Simulation summary

DFT-PBEsol predicts that Na3LiBr4 (Pm-3m) (remark: doubtful: the cell and its end members may not have kept one structure) has a mixing energy relative to NaBr and LiBr in the Fm-3m structure of 21.99 meV per atom.